Computed values

| crystal | system | method | remark | nuclear quadrupole coupling constant C_Q of ¹⁷O [MHz] | EFG asymmetry parameter η |
|---|---|---|---|---|---|
| InGaZnO₄ in a low-density amorphous state at 4.75 g/cm³ | O atom (bonded to 1 In, 1 Ga and 1 Zn at 1.82 to 2.20 Å), defect-free, quenched sample 6 | DFT (r2SCAN) | such values missed their lab check; a learned potential made the glass | 5.74 | 0.61 |